DFT results

When CHOH on F-precovered Ir(211) (12.8 F/nm²) (1.09 nm² cell) is calculated with r²SCAN+rVV10//rev-vdW-DF2 (remark: the same calculation in rev-vdW-DF2 missed its lab check on clean surfaces), the formation energy relative to CH4(g), H2O(g) and H2(g) is 0.78 eV and the change in adsorption energy relative to the clean surface (positive = weaker binding) is 0.31 eV.